| Formula | Space group | Method | Remark | Formation energy [eV per atom] | experimental value |
|---|---|---|---|---|---|
| Ba<sub>4</sub>PtP | C2/c | GGA-PBEsol | - | -0.6 | - |
| Hg3ZnSeTe3 | Pmm2 | HSE | - | -0.4 | - |
| ZrNbPd<sub>12</sub>Sb<sub>2</sub> | I4/mmm | SCAN+rVV10 | doubtful: it includes the strain energy of another functional's geometry | -0.5 | - |
| CoPt<sub>2</sub>Cu<sub>2</sub> | R3m | GGA-PBEsol | - | 0.0 | - |
| TiRhCu | I4mm | vdW-DF3-opt2 | doubtful: it includes the strain energy of another functional's geometry | -0.5 | - |
| RaAs<sub>2</sub>O<sub>6</sub> | P-31m | r2SCAN+rVV10 | - | -1.9 | - |
| AgSnCrSe3 | Cmcm | GGA-PBEsol | - | -0.3 | - |
| InGaAl6N8 | P3m1 | HSE | doubtful: it includes the strain energy of another functional's geometry | -1.2 | - |
| Li<sub>2</sub>MgNi<sub>3</sub>H<sub>9</sub> | P-3m1 | SevenNet-0 (machine-learned potential) | - | -0.3 | - |
| ordered KTe<sub>0.5</sub>S<sub>1.5</sub> | P2<sub>1</sub>/c | GAM | - | -0.7 | - |
| Ta<sub>10</sub>IrPd | P-1 | HSE | - | -0.3 | - |
| Cd4Hg4Se2TeS5 | Cm | GGA-PBEsol | - | -0.4 | - |
| YRh3P | I4mm | SG4 | doubtful: it includes the strain energy of another functional's geometry | -0.9 | - |
| TaW<sub>2</sub>Mo<sub>4</sub> | Cm | PET-OMAD-S (machine-learned potential) | - | -0.1 | - |
| ScRuSi | P-62m | r²SCAN | - | -1.0 | - |
| irarsite (IrAsS) | P2<sub>1</sub>3 | r²SCAN | - | -0.7 | - |
| TaCo5 | Cmmm | r²SCAN | - | 0.0 | - |
| YNbIr<sub>2</sub>Sb<sub>2</sub> | Pmn2<sub>1</sub> | r²SCAN | - | -0.9 | - |
| Sn3SiO8 | P2/m | GGA-PBEsol | - | -1.9 | - |
| Zr2TiO6 | P42/mnm | SevenNet-l3i5+D3(BJ) (machine-learned potential) | - | -3.2 | - |
| Au<sub>4</sub>Cu<sub>4</sub>Sn | I4/m | PET-OMAD-S (machine-learned potential) | doubtful: it relaxed to a cell whose proportions differ from the given one's by over 8% | 0.0 | - |
| CaO<sub>2</sub> | Pa-3 | HSE | - | -2.0 | CaO2 (CaC2 type, I4/mmm): formation enthalpy = -157.5 kcal/mol (298 K) |
| ScCuSeS | Cm | MACE-MPA-0 (machine-learned potential) | - | -1.2 | - |
| Sb3AsTe3 | Pm | rev-vdW-DF2 | - | -0.1 | - |
| Pt<sub>5</sub>Al | P-62m | rev-vdW-DF2 | doubtful: it includes the strain energy of another functional's geometry | -0.4 | - |
| Ag<sub>3</sub>Zn<sub>3</sub>Ga<sub>2</sub> | C2/m | r²SCAN | - | 0.0 | - |
| Ba<sub>3</sub>SnN | P6<sub>3</sub>/mmc | vdW-DF3-opt2 | doubtful: it includes the strain energy of another functional's geometry | -0.7 | - |
| SrSc<sub>4</sub>Zn<sub>5</sub> | P4/mmm | BEEF-vdW | doubtful: it includes the strain energy of another functional's geometry | -0.3 | - |
| AgNbS<sub>3</sub> | Cmcm | PET-OMAD-S (machine-learned potential) | - | -0.7 | - |
| BaCu<sub>2</sub>S<sub>2</sub> | Pnma | r²SCAN | - | -1.1 | - |
| Hf<sub>2</sub>Se | P6<sub>3</sub>/mmc | PET-OMat-S (machine-learned potential) | - | -0.8 | - |
| Mg<sub>4</sub>Ag<sub>3</sub>Sn | R-3m | LDA | doubtful: it includes the strain energy of another functional's geometry | -0.2 | - |